Within r2SCAN+rVV10 with HSE06 band edges, a bromine substitutional on sulfur in zinc phosphorus trisulfide (C2/m) (on the 8j site with fractional coordinates 0.25, 0.33, 0.25) (remark: further charges may be stable) is found to have a zero-phonon transition energy for hole capture by the q = -1 defect of 1.69 eV, a Franck–Condon shift for hole capture at charge -1 of 0.67 eV, an average vibrational quantum for hole capture by a center of charge -1 of 24 meV, a Huang–Rhys factor (lower bound) for hole capture in the -1 charge state of 27.8, a classical barrier ΔEb for non-radiative hole capture in the -1 charge state of 0.38 eV and a peak emission energy Eem for hole capture at charge -1 (if radiative) of 1.02 eV.

Within r2SCAN, the (001) surface of MnFe3B4 (Pmm2) (ending in Fe over B, B, Fe and Mn and, on the other side, ending in Fe over B, B and Mn) is found to have a γ_avg of 2.52 J m⁻² and a mean direction-averaged surface stress (tensile positive) of 2.6 N/m.